First-principles data

Formula & Space group & Case & measured & Functional & Remark & m_e* [m_0] \\
\hline
NaCuH2S2 & C2 & - & - & PBEsol & - & 0.57 \\
SnC & P63mc & - & - & r²SCAN & - & 0.09 \\
ordered Ge0.5Si0.5O2 & P21/c & +1.5% uniaxial strain along [001] & - & r²SCAN & - & 0.38 \\
W2MoO9 & Cmmm & - & - & PBE & doubtful: the gap is so narrow that the bands may be inverted & 0.23 \\
B1 CaS & - & +1.5% biaxial strain in the (001) plane & - & PBE+D3 & doubtful & 0.43 \\
Sc2AlN3 & P-3m1 & +2.4% uniaxial strain along [0001] & - & PBE & - & 0.32 \\
Mg4HfN4 & P-43m & - & - & PBE & - & 0.34 \\
ScTaO4 & Cmc21 & - & - & PBEsol & doubtful & 2.02 \\
ZrS2 & P-3m1 & -1.5% biaxial strain in the (0001) plane & - & LDA & - & 0.46 \\
GaB2N2P & P3m1 & - & - & PW91 & - & 0.41 \\
CuAu-ordered Al0.5Ga0.5N & - & - & - & PBE & - & 0.24 \\
pyrochlore Bi2Sn2O7 & - & - & - & r²SCAN & - & 0.40 \\
GeSi5N8 & I-4 & +3% biaxial strain in the (110) plane, other dimensions held & - & PBE & - & 0.47 \\
SnWS5 & C2 & +4.5% shear strain between [010] and [100] & - & PBEsol & doubtful: the cells may differ in a second way, such as a distortion that only some of them made, so their differences needn't come from the stated change & 0.65 \\
Mg3ZnS3Se & Pmm2 & -1% biaxial strain in the (001) plane & - & PBEsol & - & 0.22 \\
MgZnHf2O6 & R3 & -0.8% biaxial strain in the (0001) plane & - & r²SCAN & - & 1.54 \\
ZrPCl & P-4m2 & at 1 GPa & - & LDA & - & 0.17 \\
CdZnGe4O10 & Amm2 & -2.4% biaxial strain in the (001) plane, other dimensions held & - & r²SCAN & - & 0.26 \\
TiWO5 & Pmc21 & - & - & r²SCAN & - & 1.00 \\
Pb3SrNb2O9 & P-3m1 & - & - & PBEsol & - & 0.50 \\
Al3PAsSb & P3m1 & - & - & LDA & - & 0.33 \\
8H-ZnS & P63mc & +2.4% biaxial strain in the (0001) plane, other dimensions held & unstrained ZnS (hexagonal (C6v)): electron mass = 0.28 m_e (single crystal) & PBEsol & - & 0.16 \\
Cd4HfSnO8 & P2/m & - & - & r²SCAN & - & 0.22 \\
AlTaO4 & Cmc21 & +1.5% biaxial strain in the (001) plane, other dimensions held & - & r²SCAN & doubtful & 2.09 \\
ordered Sn1.5Ge1.5N4 & R3 & - & - & PBEsol & - & 0.13 \\
SnSiO4 & P63mc & - & - & PBEsol & - & 0.47 \\
ScBN2 & Pmmn & on the lattice of AlBN2 & - & rev-vdW-DF2 & - & 0.65 \\
CuAu-ordered Ga0.5Al0.5As & - & -0.5% biaxial strain in the (001) plane & - & LDA & - & 0.14 \\
Rb2PbSnI6 & P4/mmm & - & - & PBE & - & 0.14 \\
Hf2ZrTiO8 & I-4 & +1.2% biaxial strain in the (100) plane & - & r2SCAN+D3(BJ) & doubtful & 2.66 \\
MgZnGe2O4 & Cm & - & - & PBEsol & - & 0.64 \\
ordered Al2S1.5Se1.5 & P2/m & -0.75% uniaxial strain along [100] & - & PBEsol+D3(BJ) & doubtful & 0.29 \\